1. Cs2NaScP2 (Ibam): r2SCAN+rVV10 mean phonon frequency (Cs) 57 cm-1, mean phonon frequency (Na) 166 cm-1, mean phonon frequency (Sc) 221 cm-1, mean phonon frequency (P) 208 cm-1
2. NASICON-type BaTi4(PO4)6, T/K = 600: r2SCAN lattice thermal conductivity within one 100 nm grain (a) 1.3 W/(m K), lattice thermal conductivity within one 100 nm grain (b) 1.3 W/(m K), lattice thermal conductivity within one 100 nm grain (c) 1.5 W/(m K)
3. K3LuSb2 (Ibam, No. 72): r2SCAN+rVV10 mean on site force constant (K) 23 N/m, mean on site force constant (Lu) 120 N/m, mean on site force constant (Sb) 74 N/m
4. fluorite-type CoF2: r2SCAN+U vibrational free energy (50 K) 50 meV/atom, vibrational free energy (100 K) 49 meV/atom, vibrational free energy (200 K) 38 meV/atom, vibrational free energy (298 K) 19 meV/atom, vibrational free energy (600 K) -80 meV/atom, vibrational free energy (1000 K) -269 meV/atom
5. RbVO3 (Pbcm, No. 57): r2SCAN vibrational free energy (50 K) 63 meV/atom, vibrational free energy (100 K) 59 meV/atom, vibrational free energy (200 K) 43 meV/atom, vibrational free energy (298 K) 19 meV/atom, vibrational free energy (600 K) -92 meV/atom, vibrational free energy (1000 K) -293 meV/atom
6. BiGaAl2S6 (C2/c, No. 15): r2SCAN+rVV10 mean phonon frequency (Bi) 78 cm-1, mean phonon frequency (Ga) 178 cm-1, mean phonon frequency (Al) 315 cm-1, mean phonon frequency (S) 244 cm-1
7. MgCd4O5 (I4/m, No. 87): r2SCAN (remark: without LO-TO splitting) highest zone-center phonon 442 cm⁻¹
8. NaCa3RuO6 (R-3c, No. 167): r2SCAN rms displacement at 298 K (O, c) 0.078 Å, rms displacement at 298 K (O, perpendicular to c) 0.086 Å
9. beta-Ag2CdI4 (I-42m, No. 121): r2SCAN+rVV10 calculated least direct gap with spin-orbit coupling 1.91 eV
10. InO (I4/mmm, No. 139), electron transport: r2SCAN + SOC Seebeck coefficient at 300 K (doping 1e+18 per cm³) -273 μV/K, Seebeck coefficient at 300 K (doping 1e+19 per cm³) -106 μV/K, Seebeck coefficient at 300 K (doping 1e+20 per cm³) -28 μV/K
11. TmCuSn (P6_3/mmc, No. 194), electron transport: r2SCAN + SOC (remark: The undoped crystal's own electrons and holes change the coefficient by 10 μV/K or more up to 10²¹ per cm³ at 300 K, up to 10²¹ at 600 K and up to 10²¹ at 900 K, and the second set's often at heavier doping and lower temperature too. Those values hang on the overlap, and on giving electrons and holes the same relaxation time. r2SCAN can close a real gap. In the DFT code and without spin-orbit coupling, HSE06 gives these bands no gap) Seebeck coefficient at 300 K (doping 1e+18 per cm³) -2 μV/K, Seebeck coefficient at 300 K (doping 1e+19 per cm³) -2 μV/K, Seebeck coefficient at 300 K (doping 1e+20 per cm³) -2 μV/K, Seebeck coefficient at 300 K (doping 1e+21 per cm³) -1 μV/K
12. ZnNi2AsO6 (P1, No. 1): HSE06 electronic permittivity 5.31, refractive index 2.30, birefringence 0.324, reflectance below the gap 0.156, electronic polarisability 13.6 Å³ per formula unit